{"formula": "O vacancy with 2 N in place of 2 O beside it near the interface of amorphous SiO2 on β-Ga2O3(-201)", "case": "1.0 Å inside β-phase Ga2O3 from interface #1", "xc": "HSE06", "remark": "one site in one model", "spin-only total magnetic moment of the supercell, charge state +3 [μ_B]": 1, "largest local magnetic moment by Hirshfeld analysis, on N, charge state +3 [μ_B]": 0.59}
{"formula": "aqueous cleavage of the Si-O bond of Si(OH)3-OB(OH)3⁻ (a cluster model of borosilicate glass) by water (helped by NH3)", "case": "3 additional explicit H₂O, etchant at 1 mol L⁻¹, associative reaction path", "xc": "B3LYP-D4/C-PCM", "remark": "this method missed its lab check", "ΔG at 25 °C from the lower to the upper of the two points defining the ωB97M-V barrier [kJ/mol]": 72.2}
{"formula": "the transition state of the gas-phase ligand exchange Ni(acac)2 + Al(CH3)2Cl → Ni(acac)Cl + Al(acac)(CH3)2", "case": "triplet path, step 2 of 2; acac: acetylacetonate", "xc": "ωB97X-D3(BJ)", "imaginary frequency magnitude [cm⁻¹]": 98, "internuclear distance R(O–Al) of the additional bond between the two reactant fragments [Å]": 2.17, "bond order (Mayer) of the additional O···Al bonding interaction between the reactants": 0.29, "total Hirshfeld charge of the reactant 1 fragment [e]": 0.29, "sum of atomic spin populations over the first reactant": 1.92}
{"formula": "silicon carbide", "sg": "P6_3mc, hexagonal", "case": "Mo on Si's site at the Si core of the basal 30° Shockley partial, 4H polytype, Burgers vector 1/3⟨1-100⟩, line along ⟨11-20⟩, glide plane (0001), core structure: glide set, with its core atoms paired along the line, one defect per 12.3 Å of line", "xc": "r2SCAN", "remark": "this method missed its lab check in Si", "binding energy to the dislocation in charge state 0 (positive = attractive) [eV]": 0.72, "binding energy to the dislocation in charge state +1 (positive = attractive) [eV]": 0.82}
{"formula": "perovskite (BaTiO3)_8 cell with 1 H inserted interstitially and In occupying 1 of the Ti positions", "case": "lowest-energy config. found, stress = 0, SG P1, pseudocubic a ≤ b ≤ c", "xc": "r2SCAN+rVV10", "remark": "not checked against measurements", "lattice constant a [Å]": 4.009, "unit-cell dimension b [Å]": 4.043, "c [Å]": 4.094, "volume per formula unit [Å³]": 66.37, "⟨B–X–B⟩ angle (B = octahedral cation, X = bridging anion) [°]": 172.5, "greatest deviation of any interaxial angle from 90° [°]": 0.3}
{"formula": "reactant-side complex in the gas-phase protolytic ligand exchange ReF6 + (CH3)2NNH2 → Re(CH3N(CH3)NH)F5 + HF", "case": "doublet spin state", "xc": "ωB97X-D3(BJ)", "ΔS(298 K, 1 bar) relative to separated reactants [J/(mol K)]": -189.5, "total Hirshfeld charge of the reactant 1 fragment [e]": -0.33, "sum of atomic spin populations over the first reactant": 1.01}
{"formula": "zinc-blende Si0.5Ge0.5", "case": "point defect Mn_Si, an ordered alloy, charge 0, spin 3/2, about C3v symmetry, nucleus: Si with 4 Ge at 2.38 to 2.40 Å, 3.92 Å from the atom with the most spin, mean of 3 alike", "xc": "DD-PBE0 on HSE06 geometries", "remark": "may be spin-contaminated; sensitive to the k-mesh", "N↑ − N↓ in the atom's Voronoi cell [electrons]": 0.002}
{"formula": "the reaction Ru(cymene)(tmm)* → Ru(cyclo[C(C(CH3)2)CHCHC(CH3)CHCH])(tmm)* + H* on Ru(0001) precovered with 3.8 NH per nm²", "case": "1.59 nm² cell, cymene: p-cymene, tmm: trimethylenemethane", "xc": "harmonic transition-state theory on rev-vdW-DF2", "remark": "this method missed its lab check on clean surfaces' barriers; may be too fast, as any rise to the separated fragments isn't counted", "200 °C forward rate constant, log10(k/s⁻¹)": 10.3, "300 °C forward rate constant, log10(k/s⁻¹)": 10.8, "400 °C forward rate constant, log10(k/s⁻¹)": 11.2}
{"formula": "the aqueous cleavage of the Ge-O bond of GeF3-OSi(OH)3 (a cluster model of a silicate of Ge) by F⁻", "case": "3 further explicit waters, etchant at 1 mol/L, associative path", "xc": "ωB97M-V/SMD//B3LYP-D4", "remark": "this method missed its lab check", "largest free energy barrier at 25 °C measured from the reactants or any preceding minimum [kJ/mol]": 38.0, "log10 of the per-bond transition state theory rate in s⁻¹ at 25 °C in 1 M etchant": 6.1}
{"formula": "ZrO2(-111) (monoclinic, hydroxylated, 4.5 bridging OH/nm²)", "case": "band of the O-H stretch of OH bonded to Hf and two Zr (one mode per cell) at the reacting site before the step O-H* + O-HfCl3* → (O)2HfCl2* + HCl (earlier: HfCl4 binds at O-H and loses Cl as HCl), cell area 1.3 nm²", "xc": "r2SCAN+rVV10", "⟨d⟩ of the stretching bonds [Å]": 0.967, "Cartesian interatomic force constant along the bond [eV/Å²]": 47.0}
{"formula": "substitutional F at the O site in a-InGaZnO with In:Ga:Zn = 3:1:1", "case": "average over sites", "xc": "HSE06 + transition-state theory with r2SCAN prefactors", "remark": "a learned potential made the glass; not checked against measurements; a lower hop is often missed; one hop doesn't show how mobile it is", "log10 of the F hopping rate in s⁻¹ over the lowest barrier, charge state +1, at 100 °C": -6.5, "log10 of the F hopping rate in s⁻¹ over the lowest barrier, charge state +1, at 250 °C": -1.0, "log10 of the F hopping rate in s⁻¹ over the lowest barrier, charge state +1, at 400 °C": 2.1}
{"formula": "abstraction reaction ZrF4 + GeH3 → ZrF3 + GeH3F in the gas phase", "xc": "ωB97X-D3(BJ)", "bond length r(Zr–F) (reactant 1, reacting bond) [Å]": 1.90, "Zr–F Mayer bond order in the first reactant (reacting bond)": 0.92, "Hirshfeld stockholder charge of the first reactant's zirconium atom [e]": 1.06}